{"formula": "the transition state of the gas-phase protolysis Ti(N(CH3)2)2Cl2 + CH3OH → Ti(N(CH3)2)2(CH3O)Cl + HCl", "case": "singlet path", "xc": "ωB97X-D3(BJ)", "modulus of the imaginary frequency ω‡ [cm⁻¹]": 554, "Hirshfeld charge of the first reactant fragment [e]": -0.05}
{"formula": "surface reaction C2(ad) → 2 C(ad) on the Ni₂Al₃(10-11) slab terminated by Al atoms", "xc": "harmonic transition-state theory on optB88-vdW//rev-vdW-DF2", "remark": "the same calculation in rev-vdW-DF2 missed its lab check on barriers; the saddle has no imaginary mode on a rigid slab; a much lower path may exist", "decadic logarithm of the forward rate coefficient in s⁻¹ at 200 °C": -8.4, "decadic logarithm of the forward rate coefficient in s⁻¹ at 300 °C": -4.7, "decadic logarithm of the forward rate coefficient in s⁻¹ at 400 °C": -2.1, "lg(k_rev/s⁻¹) at 300 °C, site-normalised, unit coverages": -15.9}
{"formula": "Ru", "sg": "Fm-3m", "case": "under a constant hydrostatic pressure of 4 GPa, in tension along [100], other stresses relaxed, stress and strain counted from the hydrostatic state", "xc": "r²SCAN", "remark": "past the first instability in r2SCAN", "transverse strain ε_[010] under an applied tensile strain of 7.5% [%]": -2.1, "transverse strain ε_[010] under an applied tensile strain of 10% [%]": -2.6, "transverse strain ε_[010] under an applied tensile strain of 12.5% [%]": -3.1, "transverse strain ε_[010] under an applied tensile strain of 15% [%]": -3.6, "transverse strain ε_[010] under an applied tensile strain of 17.5% [%]": -4.1, "transverse strain ε_[010] under an applied tensile strain of 20% [%]": -4.5}
{"formula": "AlCo", "sg": "No. 221", "case": "(110)[001] shear loading, all other σ_ij = 0", "xc": "RPBE", "remark": "not checked against measurements", "engineering shear strain γ_m corresponding to the stress maximum [%]": 28}
{"formula": "HfO₂", "sg": "No. 29", "case": "Ta-Si pair (Ta_{Hf}–Si_{Hf}), global-minimum configuration found for each charge state", "xc": "DD-r2SCAN", "remark": "not checked against measurements", "lowest principal value of the elastic dipole tensor for q = +1, E_F = E_VBM (positive = expansive) [eV]": -16.1, "intermediate principal value of the force dipole tensor (elastic dipole, positive for dilation of the crystal) in the +1 charge state, E_F at the valence band top [eV]": -4.6, "P_max(q = +1, E_F = E_VBM), largest eigenvalue of the elastic dipole tensor (positive = expansion) [eV]": 6.9}
{"formula": "Cl-passivated Si(001)-(2×1) with rebonded SB step edges", "case": "reaction PH3(g) + Cl* → PH2* + HCl(g) (exchange with a surface group; the two bonds swap partners) at a surface Si atom that is rebonded to a step, 4.73 nm² simulation cell", "xc": "ωB97M-V//r2SCAN+rVV10 with a CCSD(T) cluster correction", "remark": "not checked against measurements; a higher saddle may lie on the way; the saddle covers only a later part of the step; the saddle covers only part of the step", "ΔE‡_rev (adsorbed products) [eV]": 0.30}
{"formula": "Ni substituting for Cu at the (211) twin boundary in θ-CuAl2", "case": "1.36 solute atoms per nm²", "xc": "LAK + Landauer transport", "remark": "the same calculation in r2SCAN missed its lab check on pure metals' clean boundaries; may include another fault beside the boundary; may not be converged", "change in specific resistance relative to the clean grain boundary [fΩ m²]": 0.010, "specific resistance [fΩ m²]": 0.957, "average reflection probability R [%]": 47.2, "conductance per area from the Landauer formula [×10¹⁵ S/m²]": 0.4926}
{"formula": "CHOH adsorbed on Rh(111) precovered with hexafluoroacetylacetonate at 1.3 per nm²", "case": "1.57 nm² cell, hfac: hexafluoroacetylacetonate", "xc": "r2SCAN+rVV10//rev-vdW-DF2", "remark": "the same calculation in rev-vdW-DF2 missed its lab check on clean surfaces; the slab's lower magnetic state isn't used", "formation energy relative to CH₄(g), H₂O(g) and H₂(g) [eV]": 1.00}